Simulation summary

We ran RPBE ΔSCF on r2SCAN+rVV10 geometries on an O atom (bonded to Ru, and to 3 Mo of the surface; one of 3 alike) of intact adsorbed RuO4 on 0.5 ML O(3-fold hollow)/Mo(110)-(2×1) (adsorption density 0.89 nm⁻²) (remark: its lab check passed, but had no case like this; partly dissociated, with a bond stretched by over 18%; at best metastable, as a reacted form is lower; a bond of the surface opens) and found that its O 1s BE (vs. EF, one-point calibration to experiment) is 530.65 eV. We ran r²SCAN on zincblende GaN with 18.8% Hf and 6.25% charge-compensating vacancies on the cation sublattice (0 GPa, Ga36Hf9N48 quasirandom supercell, single configuration) (remark: not checked against measurements) and found that its a-axis lattice parameter is 4.575 Å. We ran r²SCAN on SrTiO3 (100) (#221) (cubic perovskite structure, 15.6 Å slab, relaxed in the 1×1 cell, cut between atomic planes 1.95 Å apart, with Sr and O outermost on one side and Ti and O on the other, on the side cut with Ti and O outermost, for the O atom 1.94 Å below the outermost atom) (remark: in r2SCAN the structure is unstable, or nearly so, even before it's strained; may depend on the slab's thickness) and found that its z − z_bulk (z along the outward surface normal) is 0.00 Å, its in-plane displacement from the bulk position is 0.03 Å, its Bader charge is -1.28 e and its shortest oxygen-titanium distance is 1.837 Å. When vacancy-assisted diffusion of substitutional indium on gallium sites in wurtzite GaN (#186) (path: the lowest for long-range travel within one plane, charge -3) is calculated with r²SCAN (remark: a rival form or path lies close; not checked against measurements), the migration barrier at a hydrostatic volumetric strain of -1.5% is 2.049 eV, the migration barrier at a hydrostatic volumetric strain of +1.5% is 2.148 eV, the activation energy for migration under -2% biaxial strain in the (001) plane is 1.966 eV, the activation energy for migration under +2% biaxial strain in the (001) plane is 2.214 eV, the migration energy at -1% strain under uniaxial stress along [100], most favorable orientation is 1.973 eV and the migration energy at +1% strain under uniaxial stress along [100], most favorable orientation is 2.063 eV. When the gas-phase abstraction Ir(EtCp)(cod) + CH3 → Ir(cyclo[C(CHCH3)CHCHCHCH])(cod) + CH4 (cod: 1,5-cyclooctadiene) is calculated with ωB97X-D3(BJ), the entropy of activation at 298 K with respect to the free reactants (doublet channel, 1 bar standard state) is -141.5 J/(mol K) and the zero-point vibrational energy contribution to the enthalpy of activation from separated reactants along the doublet path is -3.0 kJ mol⁻¹. When a substitutional fluorine impurity (F_O) in amorphous In-Ga-Zn-O of composition In:Ga:Zn = 3:2:1 (O site with Zn–O = 2.01 Å and In–O = 2.04, 2.10 Å before defect formation, EF = E_CBM, chemical potentials from ½F2 and ½O2) is calculated with HSE (remark: a learned potential made the glass; not checked against measurements; one site in one model), the formation energy of the defect in the +1 charge state is -1.56 eV and the formation energy of the defect in the -1 charge state is -0.16 eV. We ran scalar-relativistic Hartree-Fock on an isolated neutral Ag–Pt atom pair (ΔE = E_pair − ΣE_atom, lowest electronic state identified) (remark: not checked against measurements) and found that its E_int at R = 0.4 Å is 8155.4 eV, its E_int at R = 0.45 Å is 5657.8 eV, its E_int at R = 0.5 Å is 4044.9 eV, its E_int at R = 0.6 Å is 2220.6 eV, its E_int at R = 0.7 Å is 1276.1 eV and its E_int at R = 0.8 Å is 746.2 eV. We ran ωB97M(2)//PBE0-D3(BJ) on the gas-phase reaction YCl3(PMe3) → YCl3 + PMe3 (remark: not checked against measurements) and found that its ΔH_diss(298 K) of the bond is 140.2 kJ mol⁻¹. When one Ni atom on free-standing graphene with a four-atom hole (one C and its three neighbours) (where it lands, in a periodic sheet of 68 atoms) is calculated with r2SCAN+rVV10, the work function of the atom-bearing side is 4.53 eV. We ran ωB97M-V//ωB97X-D3(BJ) on the gas-phase dissociative ionization e⁻ + AlMe3(thf) → AlMe2(thf)⁺ + CH3 + 2 e⁻ (thf: tetrahydrofuran) (remark: not checked against measurements) and found that its thermodynamic threshold (T = 0 K) is 8.13 eV. We ran HSE on F on O's site in amorphous In-Ga-Zn oxide (In:Ga:Zn = 1:3:6) (Fermi level at the conduction band minimum, against ½F2 and ½O2) (remark: a learned potential made the glass; not checked against measurements; some of its traps are shallow in r2SCAN, and may ionise in a larger cell) and found that its σ(E_f) over sites, q = -1 is 0.38 eV. We ran r²SCAN on interstitial As at the Σ5 (310)[001] symmetric tilt grain boundary in diamond-cubic Si (most stable interstitial site, charge 0, one solute atom per 0.94 nm²) (remark: not checked against measurements) and found that its impurity segregation energy, bulk Si interstitial site as zero (negative = exothermic segregation) is -1.54 eV. We ran r2SCAN+rVV10 on the reaction Hf-O + H2 → Hf-H + H-O of one molecule with one Hf-O bond in HfO2 in the amorphous state (local geometry of one site selected for a low transition state: Hf–O 1.92 Å, Hf–O–Hf 113°, 7 O nearest neighbours at the attacked Hf, 2 Hf at the leaving O) (remark: a learned potential made the glass; other bonds change too; the attacked bond doesn't fully break) and found that its ZPE(products) − ZPE(free reactant molecule) − ZPE(empty glass) is 0.24 eV. We ran HSE06 on r2SCAN geometries on an O atom (bonded to 2 In, 1 Ga and 1 Zn; 3.11 Å from the defect) at an O vacancy holding two H (charge +2; as one H on metal and a hydroxyl; the missing O was bonded to 2 In, 1 Ga and 1 Zn; nearest metals Ga at 2.0 Å, In at 2.2 Å, Zn at 2.5 Å, In at 2.5 Å and Zn at 3.2 Å) in amorphous InGaZnO4 (remark: such values missed their lab check; a learned potential made the glass) and found that its ¹⁷O quadrupolar coupling constant C_Q is -1.52 MHz. When an O atom (bonded to 3 In at 2.04 to 2.10 Å) (the higher in coupling of 2 such) in amorphous 10:1:1 indium-gallium-zinc oxide (quenched structure 4, no defects) is calculated with HSE06 on r2SCAN geometries (remark: such values missed their lab check; a learned potential made the glass), the ¹⁷O quadrupolar coupling constant C_Q is 6.89 MHz. When Pca2₁ HfO2 with 3.12% Ce on the cation sites (stress-free, single Hf31CeO64 special quasirandom structure, collective polarization reversal through the nonpolar tetragonal intermediate) is calculated with HSE06 on r2SCAN+rVV10 geometries (remark: not checked against measurements), the ferroelectric switching barrier is 73.1 meV per formula unit.